Computed values

[r²SCAN+rVV10] Co10SiGe (C2/m): V/N = 11.0 Å³/atom
[MACE-MPA-0 (machine-learned potential)] Ti4C2SSe (No. 187) (remark: without LO-TO splitting): highest-frequency Γ mode without LO–TO splitting = 472 cm-1
[PBEsol] ScZnRhO4 (No. 74), ε_biax = +0.75% in the (100) plane: minimum optical phonon frequency ω_min at the Γ point (imaginary modes negative) = 102.7 cm-1
[WC+SOC] ScZnGaAl (No. 47): mean density of states in a window of roughly ±0.2 eV centred on E_F = 0.306 states/eV per atom, average Fermi velocity = 7.515 10⁵ m/s